When melt-quenched amorphous Si0.65Sc0.29Y0.06O1.666N0.106 is calculated with a learned potential, the specific mass is 2.828 g cm⁻³, the atomic density is 72.89 atoms/nm³ and the mean cation coordination number is 4.598. When melt-quenched amorphous Ge47Te53 is calculated with r2SCAN with HSE06's shift (remark: a learned potential made the glass), the optical constant n at 1550 nm is 4.658. We ran r2SCAN+rVV10 on melt-quenched amorphous C45N28Si27 (2.998 g/cc) (remark: a learned potential made the glass) and found that its Young's modulus of elasticity is 313 GPa, its CN_avg is 3.47, its mean bond length ⟨d⟩ is 1.662 angstrom, its ΔE_form is -0.179 eV atom⁻¹ and its hydrostatic pressure is 6.2 GPa. We ran r2SCAN with HSE06's shift on melt-quenched amorphous Ge22Se64Te14 (remark: a learned potential made the glass) and found that its optical constant n at 1550 nm is 2.718.